At the PET-MAD-S 1.6 (machine-learned potential) level, SnInPd (space group P42/mmc) shows a mean atomic volume of 22 Å³/atom.

At the r2SCAN+D3(BJ)-ATM+SOC level, Nb2GaC MAX phase (space group P63/mmc) shows a mean atomic volume of 14 Å³/atom.

At the HSEsol level, Mn4NiCo3 (space group Im-3m) shows a mean atomic volume of 12 Å³/atom.

According to r²SCAN, Ga2B2N2SbAs (space group Cm) has a mean atomic volume of 14 Å³/atom.